CaMgZnGa [F-43m] was studied in r²SCAN, where its N(E_F) equals 0.25 per eV per atom.

SrMg3In2 [No. 12] was studied in r²SCAN, where its N(E_F) equals 0.37 per eV per atom.

Sc3Au2Zn [No. 164] was studied in r²SCAN, where its N(E_F) equals 0.61 per eV per atom.

Pd8ZnSb2 [No. 12] was studied in r²SCAN, where its N(E_F) equals 0.41 per eV per atom.

Within r²SCAN, La5CuPb3 [No. 193] is found to have a N(E_F) of 0.67 per eV per atom.

Within r²SCAN, Ta4Ga2C [No. 55] is found to have a N(E_F) of 0.37 per eV per atom.

Within r²SCAN, Hf2RuAl3 [No. 166] is found to have a N(E_F) of 0.74 per eV per atom.

HfTa5Nb4 [No. 123] was studied in r²SCAN, where its N(E_F) equals 1.32 per eV per atom.